Simulation summary

compound; symmetry; method; volume per atom [Å^3/atom]
Cu2SiS3; Cmc21; r²SCAN+rVV10; 17